{"formula": "Cu on the Al site at the metastable symmetric Σ5 [001] tilt boundary with (310) boundary plane in θ-CuAl2", "case": "interface area per antisite atom A = 0.91 nm²", "xc": "GGA-PBEsol", "remark": "not checked against measurements", "segregation energy at the free surface minus that at the interface per antisite atom (both negative if bound), with the antisite atom in its as-cleaved surface site [eV]": 0.42}
{"formula": "Si substituting for W at the (103)[010] symmetric tilt grain boundary in C11b WSi2", "case": "one antisite atom per 1.00 nm²", "xc": "RPBE", "remark": "not checked against measurements", "Rice-Wang change in work of separation per antisite atom, with the antisite atom at its most stable site on either fracture surface (negative = embrittling) [eV]": -3.08}
{"formula": "Al substituting for Ru at the coincidence interface of RuAl(110) with Ti-terminated TiN(111)", "case": "one antisite atom per 1.64 nm², matched at 13:21 surface cells, rotated by 11.3°, TiN strained by 1.7% and -1.2%", "xc": "GGA-PBEsol", "remark": "the same calculation in r2SCAN missed its lab check; an idealized interface, with no sites tried inside the TiN; the conductor would break within itself first", "work-of-separation change per antisite atom, Rice–Wang, RuAl fracture surface (embrittling if negative) [eV]": -0.98}
{"formula": "Al substituting for Ru at the metastable form of the coincidence interface of RuAl(110) with O-terminated α-quartz SiO2(0001)", "case": "Γ = 1/1.26 nm⁻² (antisite atoms), 10:6 surface-cell registry, azimuthal rotation 0°, SiO2 strained 1.1% and -1%", "xc": "RPBE", "remark": "the same calculation in r2SCAN missed its lab check; an idealized interface, with no sites tried inside the SiO2; the partner has distorted; the clean interface may be only metastable; the host has moments that may be an artifact; the interface was relaxed in a higher electronic state; the conductor would break within itself first; the fracture surfaces are metastable; the bare oxygen-rich face may have a lower form", "work-of-separation change per antisite atom, Rice–Wang, RuAl fracture surface (embrittling if negative) [eV]": 0.77}
{"formula": "Co substituting for Si at the coincidence interface of B20 CoSi(001) with bcc Ta(110)", "case": "one antisite per 1.15 nm² of interface, 6:15 surface-cell match, rotation angle 1°, Ta under 2.7% and -3.2% in-plane strain", "xc": "GGA-PBEsol", "remark": "the same calculation in r2SCAN missed its lab check; an idealized interface, with no sites tried inside the Ta; a lower structure may exist; the interface was relaxed in a higher electronic state; the conductor would break within itself first", "Rice-Wang change in the work of separation per antisite atom, antisite on the Ta fracture surface (negative if embrittling) [eV]": 2.11}
{"formula": "Co substituting for Si at the Σ9 (221)[1-10] symmetric tilt grain boundary in fluorite CoSi2", "case": "interface area per antisite atom A = 1.27 nm²", "xc": "RPBE", "remark": "not checked against measurements; a lower, rearranged form isn't counted", "Rice-Wang change in work of separation per antisite atom, with the antisite atom at its most stable site on either fracture surface (negative = embrittling) [eV]": -0.18}
{"formula": "Ni substituting for Si at the coincidence interface of Pnma NiSi(010) with Ta-terminated WC-type TaN(0001)", "case": "Γ = 1/1.42 nm⁻² (antisite atoms), 5:19 surface-cell registry, azimuthal rotation 7.4°, TaN strained 3.5% and -3%", "xc": "r²SCAN", "remark": "this method missed its lab check; an idealized interface, with no sites tried inside the TaN; the host has moments that may be an artifact; the conductor would break within itself first", "work-of-separation change per antisite atom, Rice–Wang, TaN fracture surface (embrittling if negative) [eV]": 0.78, "ΔW_sep per area (antisite on the TaN fracture surface) [J/m^2]": 0.09}
{"formula": "Si substituting for Co at the coincidence interface of Si-terminated CoSi2(111) with bcc Ta(110)", "case": "one antisite atom per 1.22 nm², matched at 5:8 surface cells, rotated by 24.7°, Ta strained by 0.5% and -1.5%", "xc": "RPBE", "remark": "the same calculation in r2SCAN missed its lab check; an idealized interface, with no sites tried inside the Ta; the conductor would break within itself first", "work-of-separation change per antisite atom, Rice–Wang, CoSi2 fracture surface (embrittling if negative) [eV]": -1.19}
{"formula": "Si substituting for Ni at the Σ3 (111)[1-10] symmetric tilt grain boundary in fluorite NiSi2", "case": "one antisite atom per 0.88 nm²", "xc": "r²SCAN", "remark": "not checked against measurements", "Rice-Wang change in work of separation per antisite atom, with the antisite atom at its most stable site on either fracture surface (negative = embrittling) [eV]": -0.02, "change in W_sep per unit area, antisite at its most stable site on whichever fracture surface it prefers [J/m^2]": 0.00, "surface segregation energy of an antisite defect in bulk NiSi2, most stable site on either fracture surface, negative if bound [eV]": -1.01}
{"formula": "Si substituting for Co at the coincidence interface of B20 CoSi(001) with N-terminated TiN(111)", "case": "one antisite atom per 1.15 nm², matched at 6:15 surface cells, rotated by 0°, TiN strained by 1.5% and -2.4%", "xc": "GGA-PBEsol", "remark": "the same calculation in r2SCAN missed its lab check; an idealized interface, with no sites tried inside the TiN; the interface was relaxed in a higher electronic state", "work-of-separation change per antisite atom, Rice–Wang, CoSi fracture surface (embrittling if negative) [eV]": 0.27}
{"formula": "Mo substituting for Si at the coincidence interface of tetragonal MoSi2(110) with Ti-terminated TiN(111)", "case": "one antisite atom per 0.71 nm², matched at 4:9 surface cells, rotated by 0.1°, TiN strained by 0.9% and 0.6%", "xc": "r²SCAN", "remark": "this method missed its lab check; an idealized interface, with no sites tried inside the TiN; the conductor would break within itself first", "work-of-separation change per antisite atom, Rice–Wang, MoSi2 fracture surface (embrittling if negative) [eV]": -0.82, "ΔW_sep per area (antisite on the MoSi2 fracture surface) [J/m^2]": -0.19}
{"formula": "Al substituting for Cu at the coincidence interface of Al-terminated θ-CuAl2(001) with Ti(0001)", "case": "one antisite atom per 1.08 nm², matched at 3:15 surface cells, rotated by 15°, Ti strained by 0.1% and -3.6%", "xc": "GGA-PBEsol", "remark": "the same calculation in r2SCAN missed its lab check; an idealized interface, with no sites tried inside the Ti; the partner has distorted; the interface was relaxed in a higher electronic state; the conductor would break within itself first", "work-of-separation change per antisite atom, Rice–Wang, CuAl2 fracture surface (embrittling if negative) [eV]": 0.62}
{"formula": "Ni substituting for Al at the Σ5 (310)[001] symmetric tilt grain boundary in CsCl-type NiAl", "case": "one antisite atom per 0.78 nm²", "xc": "r²SCAN", "remark": "not checked against measurements; the host has moments that may be an artifact", "segregation energy at the free surface minus that at the interface per antisite atom (both negative if bound), with the antisite atom in its as-cleaved surface site [eV]": 0.78, "change in the work of separation per area (antisite atom left where the cleavage finds it) [J/m²]": 0.16, "free-surface segregation energy from a substitutional site in bulk NiAl (negative if bound) (antisite atom left where the cleavage finds it) [eV]": 0.18}
{"formula": "Ni substituting for Al at the coincidence interface of NiAl(110) with bcc Ta(110)", "case": "one antisite atom per 0.70 nm², matched at 2:3 surface cells, rotated by 0°, Ta strained by 0.1% and 0.1%", "xc": "GGA-PBEsol", "remark": "the same calculation in r2SCAN missed its lab check; an idealized interface, with no sites tried inside the Ta; the conductor would break within itself first", "Rice-Wang change in the work of separation per antisite atom, antisite on the Ta fracture surface (negative if embrittling) [eV]": 1.71}
{"formula": "Mo substituting for Si at the coincidence interface of tetragonal MoSi2(110) with two sheets of graphene", "case": "one antisite defect per 0.71 nm², 4:13 surface-cell match, 13.9° rotation, graphene strains of 2.1% and 1.8%", "xc": "r2SCAN+rVV10", "remark": "the same calculation in r2SCAN missed its lab check; an idealized interface, with no sites tried inside the graphene; may not be fully relaxed", "Rice-Wang change in the work of separation per antisite atom (negative if embrittling) (antisite atom on the graphene fracture surface) [eV]": 6.82, "change in the work of separation per area (antisite atom on the graphene fracture surface) [J/m²]": 1.55}
{"formula": "NiSi (MnP-type), (111) twin boundary, Ni on Si site", "case": "interface area per antisite atom A = 1.14 nm²", "xc": "GGA-PBEsol", "remark": "not checked against measurements; a lower, rearranged form isn't counted; the cut leaves faces that lie above the crystal's plain ones", "segregation energy at the free surface minus that at the interface per antisite atom (both negative if bound), with the antisite atom in its as-cleaved surface site [eV]": 0.62}